compound, symmetry, case, method, remark, result, observed
intermetallic BaHfZn2, "P4/mmm, No. 123", -, PET-MAD-S 1.6 (machine-learned potential), -, shear modulus (Hill average) 25.01 GPa; Young's modulus (Hill average) 65.23 GPa; elastic constant C11 75.29 GPa; elastic constant C12 49.39 GPa; elastic constant C13 40.29 GPa; elastic constant C33 89.63 GPa, -
Hf2CN, R-3m, "(11-20) surface, 4.8 Å film", PBEsol, -, work function 3.62 eV, -
ZrSeS2, -, isolated sheet, HSE06@PBE, doubtful, electron affinity 4.29 eV, -
titanium molybdenum silicide (TiMoSi2), "Pmn21, No. 31", -, PET-MAD-S 1.6 (machine-learned potential), doubtful: it relaxed to a cell whose proportions differ from the given one's by over 8%; without LO-TO splitting, highest zone-center phonon 464 cm-1, -
intermetallic CoFe, "R-3m, No. 166", -, PBE, -, density 8.304 g/cm³; mean distance to the nearest neighbour 2.461 Å; mean distance from Fe to its 8 nearest neighbours 2.461 Å, "CoFe (wairauite, Pm-3m): density 8.2 g/cm³"
intermetallic YAu4Ag, "F-43m, No. 216", "neutral Ag vacancy, 24-atom cell, from the pure elements", LDA, doubtful: it includes the strain energy of another functional's geometry, formation energy 1.34 eV, -
ordered Sn0.5Si1.5GeC, "P3m1, No. 156", -, PBE, -, lowest optical phonon at the zone centre (negative if imaginary) 61.88 cm⁻¹, -
intermetallic BiPd, "P63/mmc, No. 194", "neutral Pd vacancy, 32-atom cell, Pd-rich", PBE, doubtful, formation energy 0.74 eV, -